DFT results

[r²SCAN] La3Rh2In3Ge (P-62m): field gradient Vzz (In) = -16.1 ×10²¹ V/m², field gradient's asymmetry (In) = 0.51, quadrupole coupling size (In) = 301 MHz, highest NQR line (In) = 49.2 MHz, field gradient Vzz (Ge) = 3.84 ×10²¹ V/m², field gradient's asymmetry (Ge) = 0.00
[r²SCAN+rVV10] CaLa4Y3Te8 (R-3m): wavelength (dip in reflectance) = 500 nm, reflectance (dip in reflectance) = 10 %
[r²SCAN+rVV10] Cs₄HTeCl (I4mm, #107): nearest neighbours (Cs–H) = 2.84 Å, nearest neighbours (Cs–Cl) = 3.61 Å, nearest neighbours (Cs–Te) = 3.65 Å
[r²SCAN+U] NbTiCa₂O₆ (P2₁/m, #11): mean Bader charge (Ca) = 1.60 e, mean Bader charge (Ti) = 2.09 e, mean Bader charge (Nb) = 2.81 e, mean Bader charge (O) = -1.35 e